## K2MnHf3S8 (R3m, rhombohedral)
r2SCAN+rVV10 results
nearest-neighbour Hf–S distance: 2.54 Å
nearest-neighbour Mn–S distance: 2.54 Å
nearest-neighbour K–S distance: 2.92 Å

## C6H5AgN2S (P212121, orthorhombic)
r2SCAN+rVV10 results
calculated E_gap: 2.55 eV